First-principles data

## KMn3O6 (space group P21/c)
r²SCAN+U results
maximum local magnetic moment: 3.24 μB
magnetization: 0.25 T
ferromagnetic stabilization energy relative to the lowest competing magnetic order: -2 meV per magnetic atom